HoPSe4 (space group P-1) / r2SCAN+rVV10 / dNN(P–Se): 2.16 Å / dNN(Ho–Se): 2.82 Å
RbK₂VSe₄ (space group I-42m, no. 121) / r2SCAN+rVV10 / volume: 31.4 Å^3/atom
Cs₂NaCmI₆ (space group Fm-3m, no. 225) / r2SCAN+rVV10 / normalized first moment of the occupied I 5p projected density of states about the VBM: -1.15 eV
VCrMnGe (space group F-43m, no. 216) / r²SCAN / magnetic moment on the vanadium atom: -1.23 μ_B / magnetic moment on the chromium atom: 1.73 μ_B / magnetic moment on the manganese atom: 1.59 μ_B / magnetic moment on the germanium atom: -0.04 μ_B